Calculated properties

LAK + Boltzmann transport with a constant relaxation time run on LiRh2Ge in Fm-3m, No. 225, after r2SCAN structural relaxation (remark: the same calculation in r2SCAN missed its lab check on Hall coefficients for a constant mean free path) finished: ordinary RH (295 K, B → 0) = 2.41 ×10⁻¹⁰ m³/C